{"formula": "epsilon-diindium trisulfide", "xc": "LDA", "remark": "doubtful", "computed energy separation between the highest filled and lowest empty states [eV]": 0.066}
{"formula": "Cd2ZnS3", "sg": "C2", "case": "(100) surface, 6.0 Å film", "xc": "revPBE", "computed minimum direct band gap [eV]": 2.080}
{"formula": "triclinic ordered Sn0.25Ge0.125Si0.625", "sg": "P1, no. 1", "xc": "PBEsol", "mixing enthalpy with respect to Cm Sn3Si5 and Cm Ge3Si5 [meV per atom]": 20.83}
{"formula": "orthorhombic plumbous oxide", "sg": "Pmn21, no. 31", "case": "freestanding sheet, 1 layer thick", "xc": "rev-vdW-DF2", "CBM depth below vacuum [eV]": 2.54}
{"formula": "rhombohedral Al5Mo", "sg": "R-3c, no. 167", "case": "Ga incorporated on the Al sublattice (next to 9 Al and 3 Mo), 3.33% Ga-doped", "xc": "PBE", "electronic density of states near the Fermi level (within about 0.4 eV) [states/eV per atom]": 0.252}
{"formula": "monoclinic Al3Cu2", "sg": "C2/m, no. 12", "case": "(010) face, 8.7 Å slab", "xc": "PBE+D3(BJ)", "work function [eV]": 4.18}
{"formula": "monoclinic BiSb3Te6", "sg": "Pm, no. 6", "case": "freestanding sheet, 1 layer thick", "xc": "r2SCAN+D4", "CBM depth below vacuum [eV]": 4.11}
{"formula": "Al2NP", "sg": "P3m1", "case": "(11-20) surface, 15.7 Å film", "xc": "MACE-MPA-0 (machine-learned potential)", "surface energy [J/m^2]": 0.43}
{"formula": "cubic holmium(III) nitride", "sg": "Fm-3m, no. 225", "xc": "HSEsol", "remark": "not the ground state", "largest atomic spin magnetic moment [μ_B]": 3.974, "measured": "ordered moment 8.9 μB (rock salt, for Ho)"}
{"formula": "wurtzite indium monoantimonide", "case": "(11-20) face, 9.2 Å slab", "xc": "HSE06", "ionization potential [eV]": 5.14, "measured": "InSb (F-43m): ionisation energy 4.77 eV"}
{"formula": "ZrSi2N4", "sg": "I-42d", "xc": "PET-MAD-S 1.6 (machine-learned potential)", "mean atomic volume [Å³/atom]": 10.5}
{"formula": "tetragonal SnMg2SiN4", "sg": "I-4, no. 82", "case": "(100) face, 9.4 Å slab", "xc": "PBEsol", "average nearest-neighbor distance [Å]": 1.865, "separation of the film's two opposite outermost atomic planes [Å]": 8.606, "shortest interatomic contact [Å]": 1.727}